DFT results

MgLi₂SiS₂Se₂ (space group C2); PBEsol; transverse wave speed c_T in a polycrystalline solid 2.421 km s⁻¹; Debye temperature (elastic) 291.3 K
Lu3O8 (space group P-62m), on the lattice of U3O8; PBEsol+SOC; electronic density of states near the Fermi level (within about 0.4 eV) 1.653 states/eV per atom